{"formula": "Ru3Sn7", "sg": "Im-3m", "xc": "r2SCAN meta-GGA", "magnetic moment per atom [μ_B/atom]": 0.00}
{"formula": "monoclinic CaFeO5P", "sg": "No. 14", "xc": "r2SCAN meta-GGA", "magnetic moment per atom [μ_B/atom]": 0.00}
{"formula": "TlI-type TlCl", "sg": "No. 63", "xc": "DFT (PBE)", "magnetic moment per atom [μ_B/atom]": 0.00}
{"formula": "orthorhombic CdNi2Mg5Sm2", "sg": "No. 38", "xc": "r2SCAN meta-GGA", "remark": "4f moments left out", "magnetic moment per atom [μ_B/atom]": 0.00}
{"formula": "tetragonal InCdKP2", "sg": "No. 119", "xc": "r2SCAN meta-GGA", "magnetic moment per atom [μ_B/atom]": 0.00}
{"formula": "orthorhombic MoTe3", "sg": "No. 63", "xc": "rev-vdW-DF2", "magnetic moment per atom [μ_B/atom]": 0.00}
{"formula": "monoclinic FeCoLi3O5", "sg": "No. 5", "xc": "r2SCAN+U", "remark": "the magnetic order is undecided", "magnetic moment per atom [μ_B/atom]": 0.40}
{"formula": "rhombohedral WVLiCl6", "sg": "No. 146", "xc": "r2SCAN+U", "remark": "the magnetic order is undecided", "magnetic moment per atom [μ_B/atom]": 0.67}
{"formula": "rock-salt CaO", "sg": "Fm-3m", "xc": "r2SCAN meta-GGA", "magnetic moment per atom [μ_B/atom]": 0.00}
{"formula": "monoclinic SCl2·H2O", "sg": "No. 4", "xc": "r2SCAN+D4", "magnetic moment per atom [μ_B/atom]": 0.00}
{"formula": "BaMg(BO3)F", "sg": "P-6c2", "xc": "HSE06 hybrid DFT", "magnetic moment per atom [μ_B/atom]": 0.00}
{"formula": "hexagonal Cu5Yb", "xc": "r2SCAN meta-GGA", "magnetic moment per atom [μ_B/atom]": 0.00}